compound  symmetry  case  theory  remark  surface energy [J/m2]
WRh2(001)  #141  11.5 Å film  rev-vdW-DF2  doubtful: it includes the strain energy of another functional's geometry  3.5
PbHfO3 (lead hafnate)  #12  (110) face, 3.7 Å film  HSE06 hybrid DFT  -  0.4